Task: estimate the vdW-DF-cx result for a (10-10)-oriented BiLi5 surface (space group R32, No. 155) (9.1 Å film) (remark: doubtful: it includes the strain energy of another functional's geometry).
Answer: surface energy per unit area 0.47 J m⁻²

Q: What does GGA-PBEsol give for the (100) surface of Ir2NiSi6 (space group I4/mmm) (3.9 Å film)?
A: The surface energy per unit area is 1.58 J m⁻².

In experiments on Ag (Fm-3m), the mean surface energy is 1.14 J/m² (crystal-vapor).
Q: What does GGA-PBEsol give for a (0001)-oriented hexagonal close-packed Ag surface (7.0 Å film)?
A: The surface energy per unit area is 1.03 J m⁻².

Task: estimate the DFT-LDA result for a (110)-oriented ordered Ge0.5Si0.5O2 surface (space group C2221, No. 20) (15.0 Å film) (remark: doubtful: it includes the strain energy of another functional's geometry).
Answer: surface energy per unit area 1.07 J m⁻²

Task: estimate the PBE+D4 result for a (11-20)-oriented rhombohedral AlBiO3 surface (space group R3c, No. 161) (5.4 Å film) (remark: doubtful: it includes the strain energy of another functional's geometry).
Answer: surface energy per unit area 1.06 J m⁻²

Task: estimate the GGA-PBE result for the (111) surface of Ru3Pt (space group Pm-3m) (4.4 Å film) (remark: doubtful: it includes the strain energy of another functional's geometry).
Answer: surface energy per unit area 2.13 J m⁻²

Task: estimate the GGA-PBEsol result for a (110)-oriented full-Heusler Ga2IrLi surface (4.3 Å film).
Answer: surface energy per unit area 1.14 J m⁻²

Q: What does GGA-PBEsol give for a (001)-oriented C54-TiSi2 surface (8.4 Å film) (remark: doubtful: it includes the strain energy of another functional's geometry)?
A: The surface energy per unit area is 2.15 J m⁻².

Task: estimate the PET-OMat-S (machine-learned potential) result for a (100)-oriented Cu2LaGe2 surface (space group I4/mmm, No. 139) (6.4 Å film).
Answer: surface energy per unit area 1.23 J m⁻²

Q: What does PBE+D4 give for a (100)-oriented InLuO3 surface (space group C2/m, No. 12) (17.5 Å film) (remark: doubtful: it includes the strain energy of another functional's geometry)?
A: The surface energy per unit area is 1.19 J m⁻².

Q: What does PET-OMAD-S (machine-learned potential) give for the (001) surface of NbAl12 (space group Im-3) (7.6 Å film)?
A: The surface energy per unit area is 1.23 J m⁻².

Experiment gives Co (Fm-3m) a mean surface energy of 2.282 J/m² (high temperature, near melting point).
Task: estimate the MACE-MPA-0 (machine-learned potential) result for a (111)-oriented Co surface (space group Fm-3m, No. 225) (10.0 Å film).
Answer: surface energy per unit area 2.26 J m⁻²

Q: What does r²SCAN give for a (001)-oriented SrSi2 surface (space group P4132, No. 213) (6.5 Å film)?
A: The surface energy per unit area is 0.92 J m⁻².

Task: estimate the DFT-LDA result for a (11-20)-oriented ordered Na0.5K0.5Cl surface (space group R-3m, No. 166) (6.4 Å film) (remark: doubtful: it includes the strain energy of another functional's geometry).
Answer: surface energy per unit area 0.36 J m⁻²

Task: estimate the MACE-MPA-0 (machine-learned potential) result for a (010)-oriented BaPSe3 surface (space group P21/c, No. 14) (16.3 Å film).
Answer: surface energy per unit area 0.33 J m⁻²

Q: What does MACE-MPA-0 (machine-learned potential) give for a (11-20)-oriented TaLi2SbO6 surface (space group R-3, No. 148) (7.8 Å film)?
A: The surface energy per unit area is 1.17 J m⁻².

Task: estimate the LAK result for the (100) surface of MgBi2O6 (space group P42/mnm) (7.3 Å film) (remark: doubtful: it includes the strain energy of another functional's geometry).
Answer: surface energy per unit area 1.17 J m⁻²

Q: What does GGA-PBE give for the (100) surface of Pb7S6Se (space group C2/m) (8.6 Å film)?
A: The surface energy per unit area is 0.36 J m⁻².

Q: What does GGA-PBEsol give for a (100)-oriented Al2NiPt surface (space group I4/mmm, No. 139) (4.1 Å film)?
A: The surface energy per unit area is 1.66 J m⁻².

Q: What does r²SCAN give for the (010) surface of CoNiGeSi (space group Pmc21) (17.3 Å film)?
A: The surface energy per unit area is 2.29 J m⁻².

Task: estimate the SCAN result for a (010)-oriented In3PAsSb surface (space group Cm, No. 8) (6.5 Å film) (remark: doubtful: it includes the strain energy of another functional's geometry).
Answer: surface energy per unit area 0.58 J m⁻²

Q: What does GGA-PBEsol give for a (11-20)-oriented AlBN2 surface (space group R3m, No. 160) (5.7 Å film) (remark: doubtful: the cells may differ in a second way, such as a distortion that only some of them made, so their differences needn't come from the stated change)?
A: The surface energy per unit area is 0.95 J m⁻².

Q: What does MACE-MPA-0 (machine-learned potential) give for a (001)-oriented Hf4ScN5 surface (space group I4/m, No. 87) (4.5 Å film)?
A: The surface energy per unit area is 1.32 J m⁻².

Task: estimate the PET-OMAD-S (machine-learned potential) result for a (10-10)-oriented wurtzite GaN surface (space group P63mc, No. 186) (11.2 Å film).
Answer: surface energy per unit area 1.71 J m⁻²

Task: estimate the PBE+D4 result for the (001) surface of InGaBi2 (space group P-4m2) (14.2 Å film) (remark: doubtful: it includes the strain energy of another functional's geometry).
Answer: surface energy per unit area 0.48 J m⁻²

Q: What does GGA-PBEsol give for a (11-20)-oriented ordered Hf0.5Zr0.5N surface (space group P-6m2, No. 187) (9.4 Å film)?
A: The surface energy per unit area is 2.82 J m⁻².

Q: What does EAM (force field) give for the (010) surface of TiMo (space group Cmmm) (11.7 Å film)?
A: The surface energy per unit area is 1.76 J m⁻².

Q: What does vdW-DF-cx give for a (010)-oriented GaAlSc4N6 surface (space group C2/m, No. 12) (9.2 Å film) (remark: doubtful: it includes the strain energy of another functional's geometry)?
A: The surface energy per unit area is 2.99 J m⁻².

Q: What does PET-OMat-S (machine-learned potential) give for the (010) surface of TiCoNi2Al2 (space group Amm2) (8.1 Å film)?
A: The surface energy per unit area is 1.68 J m⁻².

Q: What does GGA-PBE give for the (001) surface of β-SnF2 (space group P212121) (16.5 Å film) (remark: doubtful: it includes the strain energy of another functional's geometry)?
A: The surface energy per unit area is 0.00 J m⁻².

Task: estimate the GGA-PBE result for a (010)-oriented PbAu2BaO4 surface (space group C2/m, No. 12) (9.5 Å film).
Answer: surface energy per unit area 0.29 J m⁻²

Q: What does r2SCAN+rVV10 give for a (110)-oriented EuB6 surface (space group Pm-3m, No. 221) (8.8 Å film) (remark: doubtful: it includes the strain energy of another functional's geometry)?
A: The surface energy per unit area is 3.35 J m⁻².